DFT results

| compound | space group | functional | lattice constant a [Å] | lattice constant c [Å] |
|---|---|---|---|---|
| Gd2PtCd2In6 | P4/mmm | PBE+U | 4.702 | 12.07 |